First-principles data

At the vdW-DF level, CdTaO3 (Pm-3m) (on the lattice of HgTaO3) shows a DOS near E_F (about ±0.2 eV) of 0.421 states/eV per atom.